Computed values

r2SCAN predicts that Mn2Be6Si in No. 164 has a density of 3.99 g/cm³, an energy above competing phases of 32 meV/atom, a cohesive energy of 3.93 eV/atom and a states at Fermi level of 0.04 per eV per atom.
r2SCAN predicts that BaZr6Nb2Sb4S24 in No. 162 has a density of 3.23 g/cm³ and a cohesive energy of 4.77 eV/atom.
r2SCAN predicts that Hf2TaC2Sb in No. 194 has a density of 12.57 g/cm³, an energy above competing phases of 66 meV/atom, a cohesive energy of 7.19 eV/atom and a states at Fermi level of 0.35 per eV per atom.
r2SCAN predicts that Sc3Sb4 in No. 129 has a density of 5.79 g/cm³, an energy above competing phases of 118 meV/atom, a cohesive energy of 4.01 eV/atom and a states at Fermi level of 0.41 per eV per atom.
r2SCAN predicts that Mg2ThS4 in Pnma has a density of 4.71 g/cm³, an energy above competing phases of 70 meV/atom and a cohesive energy of 4.91 eV/atom.
r²SCAN+rVV10 predicts that Li2VF6 in No. 10 has a density of 3.12 g/cm³ and a cohesive energy of 4.69 eV/atom.
r²SCAN+U predicts that LiBa15GdNi15O32 in No. 1 has a density of 6.04 g/cm³ and an energy above competing phases of 55 meV/atom.
r2SCAN gives Co3NiCu8 in No. 156 a density of 9.16 g/cm³, an energy above competing phases of 71 meV/atom and a cohesive energy of 4.10 eV/atom.
r2SCAN gives Sr2V2AsO3 in No. 13 a density of 5.40 g/cm³, an energy above competing phases of -25 meV/atom, a cohesive energy of 5.35 eV/atom and a states at Fermi level of 0.20 per eV per atom.
r2SCAN predicts that Zr5CN4 in No. 166 has a density of 7.09 g/cm³, an energy above competing phases of 14 meV/atom, a cohesive energy of 7.29 eV/atom and a states at Fermi level of 0.17 per eV per atom.
r²SCAN+U predicts that MnV2O6 in No. 15 has a density of 3.32 g/cm³ and an energy above competing phases of -17 meV/atom.
r²SCAN+rVV10 predicts that InAl6Sb7 in No. 173 has a density of 4.49 g/cm³, an energy above competing phases of 8 meV/atom and a cohesive energy of 3.42 eV/atom.
HSE06 predicts that Gd7Cu16ZnO32 in No. 1 has a density of 7.25 g/cm³ and an energy above competing phases of 39 meV/atom.
r²SCAN+rVV10 gives NaAl3As2Te2 in No. 115 a density of 3.80 g/cm³, an energy above competing phases of 49 meV/atom and a cohesive energy of 3.60 eV/atom.
r²SCAN+rVV10 gives CuZnBeGaS4 in No. 17 a density of 3.98 g/cm³, an energy above competing phases of 11 meV/atom and a cohesive energy of 4.03 eV/atom.
r2SCAN gives CoAl6Ge2 in No. 189 a density of 4.29 g/cm³, an energy above competing phases of 65 meV/atom, a cohesive energy of 3.89 eV/atom and a states at Fermi level of 0.17 per eV per atom.